formula & symmetry & system & theory & remark & result \\
\hline
GaSb & I-4m2 & [110] axis strained uniaxially by -1.5% & GGA-PBEsol & doubtful & energy relative to the unstrained cell 2.172 meV/atom \\
Ta$_4$CN & P312 & +1.6% biaxial strain parallel to (11-20) & GGA-PBEsol & - & strain normal to the (11-20) plane -1.355 % \\
La$_2$ScAlO$_6$ & P4/mmm & - & r²SCAN & - & hole mass (harmonic mean over directions) 0.758 m_e \\
K$_2$TaNbO$_6$ & P4/mmm & shear strain of +3.6% between the [001] and [100] directions & GGA-PBE & doubtful & hole mass (harmonic mean over directions) 1.494 m_e \\
Pd$_2$TeSe$_3$ & Pc & - & optB86b-vdW & - & density of states within about 0.4 eV of the Fermi level 0.580 states/eV per atom \\
ScInN$_2$ & P4/mmm & - & GGA-PBEsol & doubtful & hole mass (harmonic mean over directions) 0.521 m_e \\
Ca$_4$Mn$_6$WO$_{16}$ & Fmm2 & - & r²SCAN & - & net magnetic moment 0.00 μB per atom \\
IrFe$_2$Ni & P3m1 & - & GGA-PBE & - & volume 12.5 Å³ per atom \\
AgInOS & P3m1 & at 2 gigapascals & r²SCAN & - & density of states within about 0.2 eV of the Fermi level 0.390 states/eV per atom; mean Fermi velocity 2.755 10⁵ m/s \\
CdInS$_2$Br & C2/m & - & PET-OMAD-S (machine-learned potential) & without LO-TO splitting & highest zone-center phonon frequency 277 cm⁻¹ \\
SrPbTi$_2$O$_6$ & P4/mmm & - & DFT-LDA & doubtful & hole mass (harmonic mean over directions) 1.367 m_e \\
SiGe & P3m1 & - & GGA-PBEsol & - & elastic constant C33 188.8 GPa; elastic constant C44 43.27 GPa; Poisson's ratio (Hill average) 0.230; Vickers hardness (empirical estimate) 8.111 GPa; longitudinal speed of sound in a polycrystal 6.237 km/s; transverse speed of sound in a polycrystal 3.696 km/s \\
BaSrTi$_2$O$_6$ & P4/mmm & -1.5% biaxial strain parallel to (001) & PET-OMat-S (machine-learned potential) & - & energy relative to the unstrained cell 6.075 meV/atom; mean in-plane stress, positive in tension -5.261 GPa \\
HfSnS$_4$ & P-4m2 & - & GGA-PBE & - & volume 21.9 Å³ per atom \\
ZnSe & P4/nmm & -3% biaxial strain parallel to (001) & PBE+D3(BJ) & - & energy relative to the unstrained cell 10.26 meV/atom; mean in-plane stress, positive in tension -2.582 GPa \\
LiFeMnO$_4$ & Imma & - & r²SCAN & - & largest spin moment on one atom 4.110 μB \\